Calculated properties

ZrO₂:Ce (Pca2₁, Ce on 12.5% of cation sites), epitaxially strained to the (111) plane of the polar phase at -2% biaxial strain, in its own lowest-energy orientation, single Zr₂₈Ce₄O₆₄ SQS by DFT-PBEsol (remark: not checked against measurements) → calculated band gap (counting any defect levels) 2.10 eV
gaseous AlCl3(py), name: trichloro(pyridine)aluminium by G0W0@ωB97X-D3(BJ)//ωB97X-D3(BJ) (remark: not checked against measurements) → binding energy of occupied level 20 (counted from the highest, with levels of like energy grouped) 26.7 eV, binding energy of occupied level 21 (counted from the highest, with levels of like energy grouped) 30.9 eV
H-terminated Ge(111) (one H per surface Ge atom), etch step (*Ge)SiF3 → *GeF + SiF2(g) (SiF2 leaving), 1.25 nm² supercell by transition-state theory on HSE06-D3(BJ)//r²SCAN+rVV10 (remark: r2SCAN+rVV10 missed its lab check on barriers; the products lie above the transition state; the saddle may be that of another motion) → log10 of the rate constant of crossing the barrier in s⁻¹ (25 °C) -32.9, log10 of the rate constant of crossing the barrier in s⁻¹ (250 °C) -12.6, log10 of the rate constant of crossing the barrier in s⁻¹ (600 °C) -1.8
a bilayer of ZrSSe (Se-Zr-S from the bottom) on ZrSe2 in AbC BcA stacking, sites lettered from the bottom, anions in capitals, strained to a common lattice by DFT (LDA) (remark: not checked against measurements; rough, as the gap is nearly or fully closed) → energy relative to AbC AbC stacking 55.85 meV per unit cell, interlayer spacing between the facing atomic planes 3.040 Å, electrostatic potential step (vacuum above minus below) 62.8 mV, interlayer shear mode of rigid layers 7.9 cm-1, interlayer breathing mode of rigid layers 34.1 cm-1
Ga-Zn-O in the amorphous phase (Ga:Zn at. ratio 5:1), O atom (bonded to 2 Ga and 1 Zn; 3.25 Å from the defect) at interstitial H (charge -1; as a hydroxyl; nearest metals Ga at 2.3 Å, Ga at 2.4 Å, Ga at 2.4 Å, Zn at 2.7 Å and Ga at 3.1 Å) by DFT (r2SCAN) (remark: such values missed their lab check; a learned potential made the glass; metals trap two of the electrons; includes a lasting rearrangement of the glass) → quadrupole coupling C_Q of ¹⁷O 5.47 MHz, field-gradient asymmetry η 0.58
diamond cubic Si, vacancy adjacent to substitutional bismuth (Va_Si–Bi_Si), charge +1, spin 1, about Cs symmetry, nucleus: Si with 3 Si at 2.34 to 2.35 Å, with the most spin, mean of 2 alike by PBEsol on HSE06 geometries (remark: the ground state is unsure; not a gapped ground state in this method) → net spin on the atom (in its Voronoi cell) 0.303 electrons
diamond (C), substitutional zinc (Zn_C), N↑ − N↓ equivalent to 3 μB at q = +1 and 2 μB at q = 0 by HSE06 + one-dimensional multiphonon theory (remark: the spin is unsure; other routes probably dominate; such values missed their lab check badly, and real capture can be far faster) → direct multiphonon capture cross-section at 300 K (hole capture at charge 0) 1.1e-19 cm², direct multiphonon capture cross-section at 150 K (hole capture at charge 0) 9.2e-20 cm², direct multiphonon capture cross-section at 450 K (hole capture at charge 0) 2e-19 cm², direct multiphonon capture coefficient at 300 K (hole capture at charge 0) 1.6e-12 cm³/s, activation energy of the capture cross-section near 300 K (hole capture at charge 0) 0.03 eV
the gas-phase ligand exchange AlH(CH3)2 + SnCl4 → AlH(CH3)Cl + Sn(CH3)Cl3 by PW6B95-D3(BJ)//ωB97X-D3(BJ) (remark: not checked against measurements) → activation enthalpy at 298 K (from separated reactants, singlet path) -10.0 kJ/mol